Computed values

compound	space group	case	functional	remark	result
intermetallic Cd2Zn	C2/m	-	DFT (PBEsol)	without LO-TO splitting	highest Γ-point phonon frequency 166 cm⁻¹
TiCu4	I4/m	-	PET-MAD-S 1.6 (machine-learned potential)	-	Voigt–Reuss–Hill shear modulus 62.81 GPa; modulus of elasticity (Hill average) 164.9 GPa; C11 203.2 GPa; C12 111.4 GPa; C13 124.3 GPa; C33 190.6 GPa
EuMn2Sb2	P3m1	-	DFT (PBEsol)	-	lowest zone-center optical phonon frequency (negative if imaginary) 68.12 cm⁻¹
Ga2AlP2Sb	Cm	(100) biaxial strain, ε = -2%	hybrid DFT (HSE06)	-	calculated energy gap 1.14 eV
Fe3Co2	Fmmm	-	PBEsol+SOC	-	magnetic moment per atom 2.20 Bohr magnetons per atom
BaSnZr2O6	Imm2	-	HLE16	-	ε_∞ (isotropic average) 4.750; n_∞ (orientational average) 2.179
magnesium bismuth oxide (MgBiO3)	R-3	-	DFT (r2SCAN)	without LO-TO splitting	highest Γ-point phonon frequency 586 cm⁻¹
Y2O2Te	I4/mmm	+1.6% uniaxial strain along [100], other dimensions held	DFT (r2SCAN)	-	strain energy 2.793 meV atom⁻¹; applied uniaxial stress (σ > 0 for tension) 3.055 GPa
intermetallic Ti2Cr	Cmcm	+1.2% strain applied along the [010] axis	DFT (PBEsol)	-	average volume per atom 14.6 Å³ per atom
Y2CuAl	P4/mmm	-	DFT (LDA)	-	average volume per atom 20.7 Å³ per atom
LaIrSiO	P4/nmm	-	DFT (LDA)	-	ΔE_f -2.02 eV atom⁻¹
AlGaTeS	P3m1	(0001) biaxial strain, ε = -0.8%	r2SCAN+D3(BJ)	-	average volume per atom 25.7 Å³ per atom
Sc4As3Se	Pm-3m	-	DFT (r2SCAN)	-	VRH Poisson's ratio 0.225; polycrystalline longitudinal sound velocity 5.998 km/s; v_t (polycrystal) 3.574 km/s; Debye temperature from elastic constants 430.4 K
francium sodium bromide (FrNa4Br5)	Immm	-	PET-MAD-S 1.6 (machine-learned potential)	without LO-TO splitting	highest Γ-point phonon frequency 179 cm⁻¹
intermetallic Hf2Nb2Zn	I4/mmm	-	DFT (PBEsol)	-	resistivity ρ at 300 K 33.2 uOhm cm
CaSn2Se2S	Amm2	-	PET-OMat-S (machine-learned potential)	doubtful: the cell and its end members may not have kept one structure	mixing energy relative to CaSn2S3 and CaSn2Se3 in the I4/mmm structure 6.518 meV atom⁻¹
Cd4MgS2Se3	Imm2	(001) biaxial strain, ε = +3%	DFT (PBEsol)	-	strain energy 6.069 meV atom⁻¹; average in-plane stress (tensile positive) 1.209 GPa
intermetallic VAgZn2	P4/mmm	in the VAgAl2 lattice	r2SCAN+D3(BJ)-ATM	-	in-plane ρ_0 × λ (⊥ c) 11.88 10⁻¹⁶ Ω m²; ρ_0λ along c 14.28 10⁻¹⁶ Ω m²
RuSn2	I4/mcm	-1% biaxial strain in the (110) plane	PET-OMAD-S (machine-learned potential)	-	lowest zone-center optical phonon frequency (negative if imaginary) 80.31 cm⁻¹
intermetallic HfIrCuSn	I-4m2	-	PET-OMAD-S (machine-learned potential)	doubtful: the cell is unstable against strain in DFT	C44 68.56 GPa; VRH Poisson's ratio 0.437; polycrystalline longitudinal sound velocity 3.758 km/s; v_t (polycrystal) 1.253 km/s; Debye temperature from elastic constants 166.9 K
Al2PtIr2FeTi2	P-4m2	-	MACE-MPA-0 (machine-learned potential)	-	C44 108.5 GPa; VRH Poisson's ratio 0.327; polycrystalline longitudinal sound velocity 5.368 km/s; v_t (polycrystal) 2.721 km/s; Debye temperature from elastic constants 375.1 K
Tl2HSBr	P21/m	-	DFT (PBEsol)	-	average volume per atom 25.3 Å³ per atom
Cd3MgSeTe3	R3m	-	r2SCAN+D3(BJ)	-	calculated energy gap 1.31 eV
MgMnPt2	Pmmm	at 3 GPa	PBEsol+DMFT	-	maximum dynamically screened moment of a d shell in the paramagnetic state 3.921 μB; largest instantaneous d-electron local moment 4.017 μB